{"compound": "bond-breaking step (CH₃)₂NNH₂* → N(CH₃)₂* + NH₂* on Mo(110) with a pre-adsorbed (Cp) layer of 2.3 nm⁻²", "system": "1.75 nm² cell", "method": "rev-vdW-DF2", "nitrogen–nitrogen distance in the transition structure (bond being broken) [Å]": 1.78, "imaginary frequency of the transition state (magnitude, rigid slab) [cm^-1]": 538, "net adsorbate charge at the transition state from Bader analysis [e]": -0.23, "zero-point vibrational energy correction to the forward reaction barrier [eV]": -0.10}